Task: estimate the r2SCAN result for the strontium lanthanum vanadium oxide SrLaVO5 (No. 14).
Answer: computed band gap 3.35 eV

Task: estimate the r2SCAN result for MnCu7 intermetallic (No. 139).
Answer: formation energy -0.01 eV per atom

Task: estimate the Ziman's formula (on r2SCAN's electron-phonon coupling, with PBEsol's spin-orbit correction) result for B1 HfN (spin-orbit: if heavy).
Answer: phonon-limited TCR at room temperature (r2SCAN, including any SOC correction) 0.399 % per K

Task: estimate the r2SCAN result for the (010) surface of Zr6WRe2 (Cmcm).
Answer: E_surf 1.87 J m-2

Task: estimate the r2SCAN+rVV10 result for the lithium bismuth selenide LiBiSe2 (No. 166).
Answer: r²SCAN fraction of the positive part of CTE(300 K) compensated by modes with γi < 0 0.00 % and tensile modulus × squared mean CLTE (300 K, r2SCAN with dispersion correction) 48.7 J/(m³ K²)

Q: What does r2SCAN give for LiNi8O9 (R-3)?
A: The rigidity modulus is 94 GPa and the Young's modulus is 244 GPa.

Task: estimate the Meep, on r2SCAN result for LaSiO (No. 164).
Answer: dense L/S contrast of the mask 94.5 % and mask-induced best-focus difference between two pitches 7.4 nm

Task: estimate the r2SCAN result for hexagonal Cu3As (No. 185).
Answer: net magnetization 0.00 μB/atom

Q: What does r2SCAN give for double perovskite Sr2YIrO6 (No. 14)?
A: The largest site-resolved magnetic moment is 0.86 μB, the Js is 0.17 T, the Fermi-level spin polarization magnitude is 100 % and the ferromagnetic stabilization energy relative to the lowest competing magnetic order is 12 meV per magnetic atom.

Task: estimate the HSE06 result for LiSiB6 (No. 64).
Answer: computed smallest direct band-gap energy Eg,dir 2.89 eV

Task: estimate the r2SCAN result for the zinc scandium hafnium nitride Zn6ScHfN6 (No. 164).
Answer: bulk modulus 165 GPa

Q: What does HSE06+D3 give for the copper cadmium gallium telluride CuCd2GaTe4 (No. 121)?
A: The volume is 29.7 Å3/atom.